TaTi2Fe (space group Ama2, #40) by HSE => N(E) within ~0.4 eV of E_F 0.581 states/eV per atom
TlCdInBr6 (space group P312, #149) by GGA-PBEsol => E_form -0.97 eV per atom
Zr6RuSe2 (space group P-62m, #189) by PET-OMat-S (machine-learned potential) => E_form -0.69 eV per atom
(010)-oriented SrAuSbTe3 surface (space group P2_1/m, #11), d_slab = 8.8 Å by HSE12 => electron affinity χ 3.50 eV
Ni2GeO4 (space group I41/amd), Fe substituting for Ni, 1 in 8 by HSE (remark: doubtful) => calculated maximum bandgap in the neighbourhood of the Fermi energy 1.938 eV
CuInSi2O6 (space group R3, #146) by GGA-PBEsol => calculated maximum bandgap in the neighbourhood of the Fermi energy 1.103 eV, calculated HOMO-LUMO gap 0.269 eV
α-iron disilicide, Nb_Si, on 1 of 16 sublattice sites by r²SCAN => N(E) within ~0.4 eV of E_F 0.437 states/eV per atom
(110)-oriented Ni2CuAl3 surface (space group P4/mmm, #123), d_slab = 6.1 Å by r²SCAN => workfunction 4.76 eV
SrMgCu10 (space group Pmmm, #47), neutral V_Cu (site 2 of 5), 24-atom supercell, referenced to the pure elements by OFR2 (remark: doubtful: it includes the strain energy of another functional's geometry) => defect formation energy 1.09 eV
TiPt5, (100) slab, about 10 Å thick, with copper in place of the outermost platinum by vdW-DF-cx => workfunction 3.73 eV
(11-20)-oriented Sn3SeTe2 surface (space group P-3m1, #164), d_slab = 8.7 Å by GGA-PBEsol => E_vac − E_VBM 4.50 eV
Y6MnAs2 (space group P31m, #157), Ga_As, on 1 of 6 sublattice sites by PBEsol+DMFT => highest long-lived on-site d-electron moment in the paramagnetic (PM) phase 0.898 μB, max. instantaneous d moment 2.400 μB